According to RPBE, near-interface oxygen vacancy in a-Hf0.5Zr0.5O2/a-SiO2 (1.2 Å into the amorphous Hf0.5Zr0.5O2 from interface 1, total charge 0, reaction: the O vacancy + H2 → 2 H on its cations) (remark: one path at one site in one model; the H2 is bound to the site; not checked against measurements) has a transition-state energy relative to the isolated neutral site and gas-phase H2 of 1.02 eV and an energy of the reaction-path end point relative to the neutral site and H2 at infinite separation of -0.73 eV. According to HISS, normal Si-O bond near the interface of a-Al2O3 on a-SiO2 (0.4 Å into the amorphous Al2O3 from interface 1, total charge 0, reaction: Si-O + H2 → Si-H + H-O) (remark: one path at one site in one model; more than one step, with one saddle converged; not checked against measurements) has a transition-state energy relative to the isolated neutral site and gas-phase H2 of 3.25 eV. According to DFT-HSE06, a vacant O site near the interface of Al-doped HfO2/SiO2 on Si(001) (0.8 Å into the amorphous SiO2 from interface 2, the first interface of SiO2 with HfO2, total charge 0, reaction: Si-Si + H2 → Si-H + H-Si) (remark: one path at one site in one model; an end point may not be fully relaxed; may include a change elsewhere in the stack; more than one step, with one saddle converged; not checked against measurements) has a transition-state energy relative to the isolated neutral site and gas-phase H2 of 2.84 eV. According to RPBE, V_O near the a-HfO2/1L-WSe2 interface (6.3 Å into the amorphous HfO2 from interface 1, total charge 0, reaction: among the atoms of the O vacancy + H2, a step that breaks Hf-O, Hf-O, Hf-O and Hf-H and forms Hf-H and Hf-O) (remark: one path at one site in one model; a more direct path may be much lower; the H2 is bound to the site; a doubtful saddle; no saddle lies above both ends; more than one step, with one saddle converged; not checked against measurements) has a transition-state energy relative to the isolated neutral site and gas-phase H2 of 0.71 eV. At the r2SCAN+rVV10 level, a regular As-As bond near the interface of Al2O3 on As-terminated GaAs(001) (1.5 Å into the GaAs from interface 2, the lower As-terminated (001) face of GaAs against Al2O3, total charge 0, reaction: among the atoms of As-As + H2, a step that breaks As-As, As-H, As-H, O-Al and Al-H and forms As-H, As-H and As-H) (remark: one path at one site in one model; a more direct path may be much lower; more than one step, with one saddle converged; r2SCAN's zero-point terms may not suit the hybrids; not checked against measurements) shows a transition-state energy relative to the isolated neutral site and gas-phase H2 of 0.94 eV.